First-principles data

formula  space group  system  method  remark  electron affinity (EA) [eV]
(100)-oriented triclinic NaIBr3 surface  P-1  11.1 Å thick film  TM  -  4.71
orthorhombic chromium thiochloride  Pmmn  two-dimensional crystal, 2-layer stack  hybrid DFT (HSE06)  -  5.59
(110)-oriented tetragonal Al2CS surface  I-42d  7.1 Å thick film  rMS-RPBEl  -  3.34
(11-20)-oriented trigonal ordered In0.5Al0.5As surface  P3m1  8.3 Å thick film  HLE16  -  4.58
AuInTe2  Pccm  sheet, 2 layers  PBEsol+D4  -  4.42
(110)-oriented tetragonal Pb4GeTe5 surface  I4  14.2 Å thick film  HSEsol  -  3.30
(100)-oriented tetragonal europium(III) oxybromide surface  P4/nmm  9.9 Å thick film  hybrid DFT (HSE06)  doubtful  4.30
Zr3TiSe8  R-3m  sheet, 2 layers  rVV10  -  5.52
(010)-oriented monoclinic Ge3Se4 surface  C2/m  7.4 Å thick film  DFT (r2SCAN)  -  4.61
Ca2MnI6  R-3  sheet, 2 layers  optB88-vdW  -  4.23
Fr4OCl2  -  (100)-oriented slab, slab thickness of about 14 Å, indexed in the ordered cell, Fr atoms nearest the surface replaced with Cs  hybrid DFT (HSE06)  -  1.35
(100)-oriented tetragonal VCs2F4 surface  I4/mmm  10.6 Å thick film  hybrid DFT (HSE06)  not the ground state  0.80